- Ge3N8Si3 (R3), C incorporated on the N sublattice (next to 1 Ge and 2 Si), 12.5% C-doped: PBE+D3(BJ) (remark: doubtful) cell spin magnetic moment 0.200 Bohr magnetons, maximum local spin moment 0.048 Bohr magnetons
- AlGaN2 (P3m1), neutral Ga vacancy (site 1 of 2), supercell of 32 atoms: LDA (remark: doubtful: the moment doesn't fit the electron count, so bands are partly filled on this k-mesh) cell spin magnetic moment 2.172 Bohr magnetons, maximum local spin moment 0.507 Bohr magnetons
- MnAl2O4 spinel (Fd-3m), neutral Al-on-Mn antisite, 28-atom cell: r2SCAN (remark: doubtful: the moment doesn't fit the electron count, so bands are partly filled on this k-mesh) cell spin magnetic moment 4.989 Bohr magnetons, maximum local spin moment 4.394 Bohr magnetons
- HfSb2SrTe2 (P4mm), neutral Hf antisite on the Sb site, supercell of 24 atoms: PBE (remark: doubtful) cell spin magnetic moment 0.358 Bohr magnetons, maximum local spin moment 0.050 Bohr magnetons
- AlAs2Ga (P3m1), Ti incorporated on the Ga sublattice (site 3 of 3), 1 out of 9: LDA (remark: doubtful) cell spin magnetic moment 1 Bohr magnetons
- Cl3Ti, Pb incorporated on the Ti sublattice in a sheet, 1 out of 8: PBE cell spin magnetic moment 6 Bohr magnetons, maximum local spin moment 0.767 Bohr magnetons
- spinel CdCr2S4 (Fd-3m), Pt incorporated on the Cr sublattice, 12.5% Pt-doped: WC (remark: doubtful: the moment doesn't fit the electron count, so bands are partly filled on this k-mesh) cell spin magnetic moment 20.11 Bohr magnetons, maximum local spin moment 2.850 Bohr magnetons
- Mg3NF3 (Pm-3m), neutral F vacancy, 28-atom cell: PBEsol cell spin magnetic moment 1 Bohr magnetons, maximum local spin moment 0.038 Bohr magnetons